{"formula": "excess fluorine atom in a-Ta50C25N25", "case": "in one cell, at the highest saddle of the easiest endless path, with nearby atoms Ta 2.10, Ta 2.16, N 2.23, N 2.25, Ta 2.40, Ta 2.57 Å away, without zero-point energy", "xc": "r²SCAN", "remark": "not checked against measurements; a site's energy may be too low, if the glass itself settled; a most stable site has a host atom moved to another place, and a lower one may have been missed; an unconverged hop may be higher; for H in metallic glasses such barriers are mostly above the measured ones; a learned potential made the glass", "activation energy for diffusion [eV]": 3.01}
{"formula": "excess boron atom in a-WN", "case": "in one cell, at the highest saddle of the easiest endless path, with nearby atoms N 1.48, N 1.50, W 2.14, W 2.31, W 2.60 Å away, without zero-point energy", "xc": "PBEsol on rescaled r2SCAN geometries", "remark": "not checked against measurements; a most stable site has a host atom moved to another place, and a lower one may have been missed; for H in metallic glasses such barriers are mostly above the measured ones; a learned potential made the glass", "activation energy for diffusion [eV]": 2.34}
{"formula": "excess argon atom in a-Ru50Ta50", "case": "in one cell, at the highest saddle of the easiest endless path, with nearby atoms Ru 2.32, Ta 2.34, Ru 2.39, Ta 2.70 Å away, without zero-point energy", "xc": "PBEsol on rescaled r2SCAN geometries", "remark": "not checked against measurements; a most stable site has a host atom moved to another place, and a lower one may have been missed; for H in metallic glasses such barriers are mostly above the measured ones; a learned potential made the glass", "activation energy for diffusion [eV]": 2.45}
{"formula": "excess oxygen atom in a-Ni50Ta50", "case": "one amorphous cell, bottleneck saddle of the minimum-barrier percolation path, Ni 1.87 Å, Ta 2.01 Å, Ta 2.05 Å, Ta 2.12 Å nearby, zero-point energy excluded", "xc": "RPBE on rescaled r2SCAN geometries", "remark": "not checked against measurements; the glass itself settled at a site, which makes this unsure; a most stable site has a host atom moved to another place, and a lower one may have been missed; for H in metallic glasses such barriers are mostly above the measured ones; a learned potential made the glass", "activation energy for diffusion [eV]": 2.08}